DFT results

Crystal, Symmetry, System, Functional, Remark, Calculated E_gap [eV], measured
GaPOS3, P1, +2.4% uniaxial strain along [001], DD-r²SCANH, -, 4.99, -
Ir4NiSi2 (iridium nickel silicide), "R-3m, no. 166", "biaxial ε∥ = +4.5%, (0001) plane", PBEsol, -, 0.00, -
Li2HgPbO4 (lithium mercury lead oxide), "I-42m, no. 121", -, r²SCANh, -, 1.40, -
LiCuS (lithium copper sulfide), "Cmcm, no. 63", -, r²SCAN+D3(BJ), -, 1.38, "LiCuS (phase not stated): optical gap 2.0 eV (assuming indirect transition, sputtered film, optical transmission and reflection)"
Mo-V-Fe-Al compound MoVFeAl, "P4mm, no. 99", lattice fixed to that of MoMnFeAl, PBEsol, -, 0.00, -
Sc3Ru2Pt, Cmmm, -, HSE06, -, 0.00, -
InAl2NP2, P3m1, at 8 GPa, MN15-L, -, 0.63, -
Fe-Co-Ir compound Fe2CoIr6, "P-31m, no. 162", "biaxial ε∥ = +1.5%, (0001) plane", PBEsol+SOC, -, 0.00, -
CsMgAs (cesium magnesium arsenide), "P4/nmm, no. 129", -, HSE06, -, 1.88, -
zinc-blende mercury telluride, -, -, r²SCAN-L, -, 0.00, band gap 0.0 eV (300 K)
AlBN2, "P3m1, no. 156", strained +6.75% in shear between [11-20] and [1-100], HSEsol, -, 5.10, -
In3Al2GaSb6, P31m, +0.75% biaxial strain in the (0001) plane, r2SCAN, -, 0.45, -
Au-Ti-Al compound Au2TiAl, "P4/mmm, no. 123", -, HSE06, -, 0.00, -
Cs2AgCl7 (cesium silver chloride), "I4/mmm, no. 139", uniaxially strained by +2.4% along [001], DD-RSH-CAM, -, 2.60, -
HfIrRh2, P4/mmm, -, rSCAN, -, 0.00, -
ordered In0.5Al0.5MoO4, "P-3m1, no. 164", "biaxial ε∥ = +1%, (0001) plane", HSE06, -, 4.07, -
Cd2GeS4, "I-4, no. 82", lattice fixed to that of Cd2GeSe4, LDA, -, 1.43, -
SrPtAs2, P2/m, -, PBEsol, -, 0.00, -
CuPt-ordered In0.5Al0.5P, "R3m, no. 160", under 4 GPa, r²SCAN+rVV10, -, 1.52, "In0.5Al0.5P (alloy, F-43m): smallest direct gap 2.61 eV (film, 6e+17 carriers per cm³, p-type cladding layer in laser structure, photoreflectance)"
cadmium gallium selenide (CdGa2Se4), "P-42m, no. 111", lattice fixed to that of CdGa2S4, LDA, -, 1.19, "unstrained CdGa2Se4 (I-4): band gap 2.43 eV (single crystal, photoelectric measurements)"
LuScGe2O7, C2, on the lattice of LaScGe2O7, PBEsol, -, 3.55, -
ZrPt6Si4, P-6m2, -, mBEEF, -, 0.00, -
CdSeO4, Pmn21, on the lattice of MgSeO4, r²SCAN+rVV10, -, 2.99, -
Zr3Pt3Ge2C, "I-4m2, no. 119", -, HSE06, -, 0.93, -
Al5P3NSb, "R3m, no. 160", -, HSE06, -, 0.00, -
VPt, P4/mmm, +1% biaxial strain in the (001) plane, HSE06, -, 0.00, -
Ti2TaAlC2 (titanium tantalum aluminum carbide), "P3m1, no. 156", -, HSE03, -, 0.00, -
Se2I, C2/m, -, HSE06+D3(BJ), -, 1.03, -
Tl3InP2Bi2, "C2, no. 5", -, r²SCAN+rVV10+SOC, -, 0.00, -
CaPbTi2O6, P4mm, -, HSE06, doubtful: it relaxed to a cell whose proportions differ from the given one's by over 8%, 3.37, -
Ga2BAs3, "P3m1, no. 156", -, LDA, -, 0.17, -
6H-zinc sulfide, -, under 4.5 GPa, r²SCANh, -, 3.68, "ZnS (6H, P63mc) at ambient pressure: band gap 3.84 eV"